1. monoclinic Ti₄S₃Se₃Te₂ (Pm): PBE+D3(BJ) formation enthalpy -1.00 eV/atom
2. AlVSe4 (I-4): PBEsol formation enthalpy -0.50 eV/atom
3. trigonal AlVC₂ (P3m1): PBEsol formation enthalpy 0.17 eV/atom
4. AlInN2 (P3m1): PET-OMAD-S (machine-learned potential) formation enthalpy -0.46 eV/atom
5. tetragonal YScP₂ (P4/mmm): MACE-MPA-0 (machine-learned potential) formation enthalpy -1.52 eV/atom
6. monoclinic In₅GaP₆ (Pm): LDA formation enthalpy -0.24 eV/atom
7. orthorhombic MgZnO₂ (Cmmm): rSCAN (remark: doubtful: it includes the strain energy of another functional's geometry) formation enthalpy -2.28 eV/atom
8. tetragonal LaMnFeGe₂ (I4̄m2): PBE formation enthalpy -0.47 eV/atom
9. spinel CuCo₂S₄: PBEsol (remark: doubtful: it includes the strain energy of another functional's geometry) formation enthalpy -0.52 eV/atom
10. monoclinic IrPd₂NiGe₄ (Pm): r2SCAN+rVV10 (remark: doubtful: it includes the strain energy of another functional's geometry) formation enthalpy -0.38 eV/atom
11. TiN: RPBE+SOC formation enthalpy -1.52 eV/atom [experimental value: formation enthalpy = -336 kJ/mol, or -1.74 eV/atom (NaCl type, 298 K)]
12. rhombohedral MgCdSe₂ (R3̄m): PBEsol formation enthalpy -0.85 eV/atom